We ran rev-vdW-DF2//r2SCAN+rVV10 on the etch step Cl2(g) → Cl (held as an anion, near the surface but with no covalent bond to it) + Cl (on its neighbour Si and the site's own Si), with the surface's Si-Si (the named bond) parted (the first reaction of Cl2 near the Si-Si back bond of (*Si)2SiCl2; once the site has reacted with 1 Cl2) on Si(111), with one Cl on each top Si atom (1.15 nm² cell) (remark: r2SCAN+rVV10 missed its lab check on barriers; an adsorbed atom starts beneath the surface; another bond may react more easily; includes the strain of a crowded layer) and found that its energy barrier from the adsorbed state is 1.13 eV, its apparent activation barrier relative to the separated reactants is 0.93 eV, its backward reaction barrier is 1.19 eV and its overall activation energy, taken as the largest climb from any state to a later one is 1.13 eV.
When the reaction O-SiMe2(NMe2)* + MeOH → O-SiMe2(OMe)* + HNMe2 (co-reactant's ligand exchange; following O-H* + SiMe2(NMe2)2 → O-SiMe2(NMe2)* + HNMe2; the grafted Si is bonded to one O of the surface) on α-cristobalite SiO2(101) with 4.9 single silanols per nm² (1.63 nm² cell) is calculated with ωB97M-V//r2SCAN+rVV10 with a CCSD(T) cluster correction (remark: r2SCAN+rVV10 missed its lab check on barriers; a higher saddle may lie on the way), the energy barrier measured from the adsorbed state is 1.23 eV and the relative energy of the transition state (zero = separated reactants) is 0.47 eV.